Calculations on the band of the O-H stretch of hydrogen-bonded OH bonded to Si (the lower in wavenumber of 2 such; one mode per cell) at the reacting site after the step O-H* + HfCp(NMe2)3 → O-Hf(C5H5)(NMe2)2* + HNMe2 on α-cristobalite SiO₂(101) surface with 4.9 single silanol groups per nm² (cell covering 1.6 square nanometres) with rev-vdW-DF2 (remark: not checked against measurements; the product may have lower forms) yield an absolute IR intensity A per cell (E-field perpendicular to the surface) of 910 km/mol.

Calculations on the band of the antisymmetric Mo-O stretch of O bonded to Mo (one mode per cell) at the reacting site after the step Si-H* + MoO2Cl2 → Si-MoO2Cl* + HCl on Si(110), with one H on each top Si atom (1.3 nm² cell) with rev-vdW-DF2 (remark: not checked against measurements; the product may have lower forms) yield an absolute IR intensity A per cell (E-field perpendicular to the surface) of 2.1 km/mol.